diamond cubic silicon, gold-oxygen pair ($\mathrm{Au_{Si}}$–$\mathrm{O_{i}}$), charge 0, spin 1/2, about Cs symmetry, nucleus: Si with 1 O at 1.62 Å, 2 Si at 2.33 Å and 1 Au at 2.42 Å, 3.99 Å from the atom with the most spin by r2SCAN on HSE06 geometries (remark: the isotropic part lacks core polarization) => isotropic hyperfine constant a(²⁹Si) 13.0 MHz, ²⁹Si anisotropic hyperfine parameter b (with A∥ = a + 2b) 0.87 MHz
gas-phase reaction SiCl3(O2CH) → SiHCl3 + CO2 by CCSD(T)//PBE0-D3(BJ) (remark: not checked against measurements) => reaction enthalpy change, ΔH$_{rxn}$ (298 K) 60.6 kJ mol⁻¹
MgCp2 adsorbed on bare NiSi(010), in the setting Pnma, whose b is the shortest axis, molecular adsorbate, areal density 0.89 nm⁻² by r2SCAN+rVV10 (remark: partly dissociated, with a bond stretched by over 18%; the thin slab distorts; the surface is metastable, as it has a lower form; at best metastable, as a reacted form is lower in r2SCAN+rVV10) => minimum Mg-Si distance between adsorbate Mg and surface Si 2.88 Å, minimum Mg-Ni distance between adsorbate Mg and surface Ni 2.65 Å, minimum C-Ni distance between adsorbate C and surface Ni 2.20 Å, minimum C-Si distance between adsorbate C and surface Si 2.00 Å, largest-magnitude change in Mg-C bond length on adsorption (signed) 2.017 Å, largest C-C bond length change upon adsorption 0.073 Å
bare, unpassivated amorphous InGaZnO$_4$, Mg atom (in C5H5Mg; bonded to 3 C, and to 3 O of the surface) of reacted MgCp2 (split into C5H5Mg (on O and Zn) and C5H5 (on In)), adsorbate coverage of 0.86 per nm² by r2SCAN ΔSCF on r2SCAN+rVV10 geometries (remark: not checked against measurements; one small patch, and a learned potential made the glass; other products may be lower) => core-level Mg 2p3/2 binding-energy shift (relative to Mg bonded to 10 C in gaseous MgCp2) -0.59 eV, initial-state part of the Mg 2p3/2 shift (relative to Mg bonded to 10 C in gaseous MgCp2) 0.46 eV, final-state (screening) part of the Mg 2p3/2 shift (relative to Mg bonded to 10 C in gaseous MgCp2) -1.05 eV
the reaction Ti(NH)F* → Ti(NH)* + F* on N/Ti-terminated TiN(100) by harmonic transition-state theory on rev-vdW-DF2 (remark: this method missed its lab check on barriers) => lg(k$_{fwd}$/s⁻¹) at 200 °C -8.8, lg(k$_{fwd}$/s⁻¹) at 300 °C -5.0, lg(k$_{fwd}$/s⁻¹) at 400 °C -2.3, log10 of the reverse rate coefficient in s⁻¹ per surface site at 300 °C, for unit coverages of the reacting species 6.6
single Co adatom on one pseudomorphic layer of Ag grown on Ru(0001) by RPBE (remark: not checked against measurements; the added element's arrangement is assumed) => ΔE$_{hop}$, easy direction 0.030 eV
uncovered (111) face of In$_2$O$_3$ in its bixbyite form, O atom (in C2H3O2; bonded to C, and to In of the surface; one of 2 alike) of reacted acetic acid (split into C2H3O2 (on In) and H (on O)), adsorbate coverage of 0.56 per nm² by r2SCAN on r2SCAN+rVV10 geometries (remark: other products may be lower) => ground-state q$_{Bader}$(O) -1.29 e, Bader atomic charge q(O) in the core-hole final state, hole charge counted -0.75 e, Bader electrons gained by the adsorbate upon core-hole creation (overestimates the charge transfer) 0.20, initial-state ΔBE(O 1s) range across like atoms (max − min) 0.14 eV
amorphous SiO$_2$ with 4.1 OH per 100 Å² of surface, reaction O-H* + Ta(NtBu)(NMe2)3 → O-Ta(NHtBu)(NMe2)3* (Ta(NtBu)(NMe2)3 = (tert-butylimido)tris(dimethylamido)tantalum), 1.45 nm² supercell, gas pressure 10 Pa by transition-state theory on r2SCAN+rVV10 (remark: this method missed its lab check on sticking probabilities; no saddle was found; one patch of a glass that a learned potential made; the product can fall back, so it assumes a further step that takes 1 s; the reference surface relaxed to a lower form; the slab has a lower form) => log10(r$_{net}$ / s⁻¹) per site at 150 °C, competing reactions neglected 4.1, log10(r$_{net}$ / s⁻¹) per site at 250 °C, competing reactions neglected 4.1, log10(r$_{net}$ / s⁻¹) per site at 350 °C, competing reactions neglected 1.9, log10(r$_{net}$ / s⁻¹) per site at 450 °C, competing reactions neglected -0.7
a-InGaZnO (In:Ga:Zn = 10:1:1), O atom (bonded to 4 In at 2.11 to 2.32 Å), quenched sample no. 1, free of defects by r2SCAN with semicore states (remark: such values missed their lab check; a learned potential made the glass) => C_Q(¹⁷O) 1.80 MHz
N-doped amorphous In-Zn-O (one N_O, In:Zn = 1:1), in place of an O atom that was bonded to four In atoms at 2.08, 2.09, 2.26 and 2.33 Å by HISS (remark: a learned potential made the glass; not checked against measurements, and a related check on crystals missed; a single hole may be bound too weakly; one site in one model; includes a lasting rearrangement of the glass) => defect correlation energy U_eff 0.33 eV
t-ZrO$_2$ (P42/nmc), on a (101) polar-phase template at -2% epitaxial strain, each phase in its own minimum-energy orientation by r2SCAN+rVV10 => mean q$_B$(Zr) 2.69 e, mean q$_B$(O) -1.35 e
amorphous Al$_2$O$_3$ with 7.2 OH per 100 Å² of surface, reaction [C8H17S]* + MoO2Cl2 → Cl* + [C8H17S]MoO2Cl at a full inhibitor layer of 1-octanethiol (bound by OctSH + OH* → C8H17S* + H2O; 4.5 per nm²), less one molecule per cell,, 1.11 nm² supercell, gas pressure 10 Pa by transition-state theory on rev-vdW-DF2//r2SCAN+rVV10 (remark: not checked against measurements; from a constrained structure, not a true saddle; one patch of a glass that a learned potential made; the slab has a lower form; the true top may be higher; with estimated vibrations) => log10(r$_{net}$ / s⁻¹) per site at 250 °C, competing reactions neglected 0.9, log10(r$_{net}$ / s⁻¹) per site at 400 °C, competing reactions neglected 0.6, log10(r$_{net}$ / s⁻¹) per site at 550 °C, competing reactions neglected 0.5
bare Co(0001), surface Co atom (bonded to H and 9 Co; level with the adsorbate-free surface's top heavy atom; one of 3 alike) beside reacted HCl (split into Cl (on Co) and H (on Co)), coverage 1.19 per nm² by r2SCAN ΔSCF on r2SCAN+rVV10 geometries (remark: other products may be lower; about the mean of a spin-split line) => Co 2p3/2 binding energy shift relative to the substrate peak -0.08 eV, initial-state contribution to the Co 2p3/2 core-level shift relative to the substrate peak -0.11 eV, final-state relaxation term in BE(Co 2p3/2) − BE(substrate Co 2p3/2) 0.03 eV
the gas-phase dissociative ionization e⁻ + Nb(NtBu)Br → Nb(NtBu)⁺ + Br + 2 e⁻ by r2SCAN-D4//ωB97X-D3(BJ) (remark: not checked against measurements) => reaction threshold energy from thermochemistry at 0 K 10.60 eV
a-InGaZnO (In:Ga:Zn = 1:1:4), O atom (neighbours Ga at 1.92 Å (which has 4 O), Zn at 1.98 Å (3 O), In at 2.13 Å (5 O); 2.26 Å from the defect) at an O vacancy holding one H (charge 0; as H on metal; the missing O was bonded to 2 Ga and 2 Zn; nearest metals Zn at 1.4 Å, Ga at 1.9 Å, Ga at 2.3 Å, Zn at 2.6 Å and Zn at 3.0 Å) by LAK on r2SCAN geometries (remark: a learned potential made the glass; this form is never the stable one in HSE06) => local s spin magnetization inside the PAW sphere 0.002 electrons, p-orbital spin population in the atom's PAW sphere 0.064 electrons
W$_{65}$P$_{35}$ as a non-crystalline solid, quenched from the liquid, stationary atoms by LDA + Kubo-Greenwood on PBEsol geometries (remark: the same calculation in r2SCAN missed its lab check on glasses; a learned potential made the glass) => residual resistivity ρ$_0$ 167 micro-ohm cm
amorphous HfO$_2$ with 6.7 OH per 100 Å² of surface, reaction C5H13O3Si* + H2O → C5H14O3Si + OH* at a full inhibitor layer of trimethoxy(propyl)silane (bound by Si(nPr)(OMe)3 + H* → SiC5H13O2* + CH4O; 2.5 per nm²), cell footprint 1.19 nm² by ωB97M-V//r2SCAN+rVV10 (remark: r2SCAN+rVV10 missed its lab check on layers' densities and losses; one patch of a glass that a learned potential made) => activation barrier from the adsorbed state 0.98 eV, saddle-point energy relative to the isolated reactants 0.27 eV, ΔE$_{rxn}$ (separated reactants → adsorbed products) 0.02 eV, ΔE, separated reactants → separated products 1.02 eV, desorption energy E$_{des}$ of the gas-phase product 1.01 eV
La$_4$C$_2$Br$_5$ (Immm, no. 71), crystal structure from r²SCAN, cell edges a, b, c in order of increasing length by r2SCAN + SOC (remark: without dispersion, so weakly bound layers or chains may lie too far apart) => ballistic conductance per unit area across the (001) plane 0.0118 ×10¹⁵ S/m², ballistic conductance per unit area across the (100) plane 0.194 ×10¹⁵ S/m², ballistic conductance per unit area across the (010) plane 0.0535 ×10¹⁵ S/m², ballistic conductance per unit area across the (110) plane 0.175 ×10¹⁵ S/m², ballistic conductance per unit area across the (101) plane 0.190 ×10¹⁵ S/m², ballistic conductance per unit area across the (011) plane 0.0489 ×10¹⁵ S/m²
amorphous Al2O3 on amorphous SiO2, Si atom (bonded to 4 O at 1.61 to 1.65 Å; 6.4 Å into the amorphous SiO2 from the interface) in a stack by PBEsol ΔSCF on HSE06 geometries (remark: atoms' shifts narrowly missed their lab check; one small model of the interface; the frozen core made Si's shifts 12% too large in test molecules) => ΔBE(Si 2p) vs. the amorphous SiO$_2$ interior mean 0.20 eV, initial-state contribution to the Si 2p core-level shift relative to the mean line inside the amorphous SiO$_2$ 0.21 eV, Si 2p final-state shift vs. the mean BE inside the a-SiO$_2$ layer -0.01 eV
IrAl (Pm-3m, no. 221), free-standing (111) nanofilm (thickness 1.82 nm), 21-layer slab, Al-terminated on both sides by r²SCAN => density of states at the Fermi level 0.198 states/(eV atom)
the reaction Al(CH3)3F* → Al(CH3)3* + F* on Rh(111) by rev-vdW-DF2 (remark: this method puts whole depositions too far uphill; a bond is so stretched that an adsorbate may be little more than its pieces; a pose with a barely broken bond is lower) => reaction energy with each species adsorbed separately 0.13 eV
zinc blende Al0.75Sc0.25N with Gd on 4.17% of the cation sites, stress-free, one quasi-random Al34Sc12Gd2N48 cell by PBEsol (remark: not checked against measurements) => energy above the wurtzite phase 105.7 meV per formula unit
splitting of an adsorbed H$_2$ molecule into 2 H adatoms on H-precovered Mo(110), initial H coverage 8.0 nm⁻², 1.12 nm² of surface per periodic cell by harmonic transition-state theory on RPBE//rev-vdW-DF2 (remark: it may split as it lands) => lg(k$_{fwd}$/s⁻¹) at 200 °C 13.0, lg(k$_{fwd}$/s⁻¹) at 300 °C 13.1, lg(k$_{fwd}$/s⁻¹) at 400 °C 13.1
diamond (carbon), substitutional cadmium (CdC), charge state +1, 3 unpaired electrons, free-carrier scattering neglected, defect concentration 1 × 10²⁰ cm⁻³ by r2SCAN + T-matrix and Boltzmann transport (remark: this method missed its lab check on dopants that give free carriers; leaves out scattering by the defect's spin or reorientation) => lattice thermal conductivity κ$_L$ at 300 K in the mass-only approximation for defect scattering 533 W m⁻¹ K⁻¹, LTC at 300 K with the defect modelled solely by changes in interatomic force constants 745 W m⁻¹ K⁻¹